Calculated properties

[r²SCAN] Ti₂In₂N [R3̄m]: rigidity modulus = 57 GPa, modulus of elasticity = 145 GPa